{"formula": "trigonal Cs3KCr2Br9", "sg": "P-3m1, trigonal", "xc": "r²SCAN+U+rVV10", "K-site V_zz [×10²¹ V/m²]": -0.84, "potassium electric field gradient (EFG) asymmetry parameter": 0.31, "magnitude of the K quadrupole coupling constant [MHz]": 1.23, "highest ν_NQR(K) [MHz]": 0.626, "Cr-site V_zz [×10²¹ V/m²]": -5.55, "chromium electric field gradient (EFG) asymmetry parameter": 0.03}